Computed values

* TiVCAs (P-6m2): r²SCAN Re εr at 633 nm wavelength -1.6, dielectric loss factor ε″ at 633 nm wavelength 18
* SrMg11Zn (C2/m): r²SCAN Re εr at 633 nm wavelength -26, dielectric loss factor ε″ at 633 nm wavelength 16
* Ir4Zn5 (I4/mmm): r²SCAN Re εr at 633 nm wavelength 3.3, dielectric loss factor ε″ at 633 nm wavelength 19
* ScMgRh (I4mm): r²SCAN Re εr at 633 nm wavelength 0.26, dielectric loss factor ε″ at 633 nm wavelength 13
* Sc3MoRu4 (R-3m): r²SCAN Re εr at 633 nm wavelength 5.4, dielectric loss factor ε″ at 633 nm wavelength 34
* Zr4CuP (P4/mcc): r²SCAN Re εr at 633 nm wavelength -2.7, dielectric loss factor ε″ at 633 nm wavelength 23
* Pt3AlO8 (R-3m): r²SCAN+rVV10 Re εr at 633 nm wavelength 5.5, dielectric loss factor ε″ at 633 nm wavelength 0.68
* La3Ir2O (C2/c): r²SCAN Re εr at 633 nm wavelength 4.7, dielectric loss factor ε″ at 633 nm wavelength 14
* TaV2Al (P4/mmm): r²SCAN Re εr at 633 nm wavelength 10, dielectric loss factor ε″ at 633 nm wavelength 27
* La3Cu4Ga7 (C2/m): r²SCAN Re εr at 633 nm wavelength -4.6, dielectric loss factor ε″ at 633 nm wavelength 24
* La2MgGaN (P4/mmm): r²SCAN Re εr at 633 nm wavelength -1.1, dielectric loss factor ε″ at 633 nm wavelength 19
* Zr3Ru2Si4 (C2/m): r²SCAN Re εr at 633 nm wavelength 3.5, dielectric loss factor ε″ at 633 nm wavelength 21
* HfNbAl (Imma): r²SCAN Re εr at 633 nm wavelength -2.0, dielectric loss factor ε″ at 633 nm wavelength 24
* PrNiB4 (I4/mmm): r²SCAN Re εr at 633 nm wavelength 1.8, dielectric loss factor ε″ at 633 nm wavelength 16
* UPuFeRu (F-43m): r²SCAN Re εr at 633 nm wavelength 2.1, dielectric loss factor ε″ at 633 nm wavelength 51
* Ba3Pd4In4 (Immm): r²SCAN Re εr at 633 nm wavelength -2.8, dielectric loss factor ε″ at 633 nm wavelength 15